Relaxed structures from a DFT study of the reaction NH2* → NH2(g) (desorption of a radical) at a surface C atom on otherwise H-covered diamond(111)

They can include metastable forms and reference structures, such as a clean host or a free molecule. Learned potentials proposed many of the starting structures, and made any amorphous part.

A slab (C96H33N), relaxed in r2SCAN+rVV10 with the first 48 atoms held:
130
Lattice="10.0618 0 0 -5.0309 8.7138 0 0 0 20" pbc="T T F"
H 1.258 0.726 6
H 3.773 0.726 6
H 6.289 0.726 6
H 8.804 0.726 6
H 0 2.905 6
H 2.515 2.905 6
H 5.031 2.905 6
H 7.546 2.905 6
H -1.258 5.083 6
H 1.258 5.083 6
H 3.773 5.083 6
H 6.289 5.083 6
H -2.515 7.261 6
H 0 7.261 6
H 2.515 7.261 6
H 5.031 7.261 6
C 1.258 0.726 7.08
C 3.773 0.726 7.08
C 6.289 0.726 7.08
C 8.804 0.726 7.08
C 0 2.905 7.08
C 2.515 2.905 7.08
C 5.031 2.905 7.08
C 7.546 2.905 7.08
C -1.258 5.083 7.08
C 1.258 5.083 7.08
C 3.773 5.083 7.08
C 6.289 5.083 7.08
C -2.515 7.261 7.08
C 0 7.261 7.08
C 2.515 7.261 7.08
C 5.031 7.261 7.08
C 0 0 7.593
C 2.515 0 7.593
C 5.031 0 7.593
C 7.546 0 7.593
C -1.258 2.179 7.593
C 1.258 2.179 7.593
C 3.773 2.179 7.593
C 6.289 2.179 7.593
C -2.515 4.357 7.593
C 0 4.357 7.593
C 2.515 4.357 7.593
C 5.031 4.357 7.593
C -3.773 6.535 7.593
C -1.258 6.535 7.593
C 1.258 6.535 7.593
C 3.773 6.535 7.593
C 0 0 9.133
C 2.516 0.001 9.135
C 5.031 0 9.133
C 7.546 0 9.133
C -1.258 2.178 9.133
C 1.258 2.179 9.136
C 3.773 2.179 9.137
C 6.288 2.178 9.133
C -2.516 4.357 9.132
C 0.001 4.357 9.134
C 2.515 4.356 9.137
C 5.03 4.356 9.135
C -3.773 6.535 9.131
C -1.258 6.536 9.132
C 1.258 6.536 9.133
C 3.773 6.535 9.133
C 0 1.452 9.646
C 5.031 1.452 9.647
C 7.546 1.452 9.645
C -1.258 3.631 9.643
C 6.289 3.631 9.645
C -2.515 5.809 9.644
C 0 5.81 9.644
C 2.516 5.809 9.646
C 5.032 5.809 9.643
C -3.773 7.987 9.644
C -1.257 7.987 9.644
C 1.258 7.988 9.645
C 3.773 7.988 9.645
C 2.515 1.456 9.653
C 1.26 3.629 9.652
C 3.77 3.629 9.654
C 2.518 1.449 11.205
C -0.001 1.451 11.192
C 5.032 1.451 11.193
C 7.546 1.452 11.192
C -1.26 3.632 11.188
C 1.256 3.632 11.204
C 3.777 3.63 11.207
C 6.29 3.63 11.189
C -2.515 5.809 11.191
C -0.001 5.811 11.189
C 2.516 5.811 11.193
C 5.034 5.811 11.187
C -3.773 7.986 11.188
C -1.257 7.987 11.189
C 1.258 7.988 11.192
C 3.773 7.988 11.192
C 1.255 0.72 11.68
C 3.778 0.719 11.684
C 6.289 0.726 11.679
C 8.803 0.726 11.679
C -0.007 2.905 11.678
C 2.52 2.902 11.732
C 5.04 2.903 11.685
C 7.547 2.906 11.677
C -1.258 5.083 11.677
C 1.254 5.088 11.679
C 3.778 5.09 11.679
C 6.29 5.083 11.677
C -2.514 7.261 11.677
C -0.001 7.261 11.677
C 2.515 7.263 11.679
C 5.032 7.261 11.676
H 1.244 0.687 12.782
H 3.784 0.717 12.782
H 6.287 0.727 12.783
H 8.803 0.725 12.784
H -0.041 2.909 12.78
H 5.05 2.897 12.783
H 7.546 2.908 12.781
H -1.257 5.082 12.781
H 1.237 5.11 12.782
H 3.804 5.127 12.781
H 6.288 5.083 12.781
H -2.515 7.263 12.781
H -0.003 7.261 12.781
H 2.515 7.263 12.783
H 5.035 7.259 12.781
N 2.593 2.854 13.2
H 1.74 2.476 13.59
H 2.69 3.785 13.583
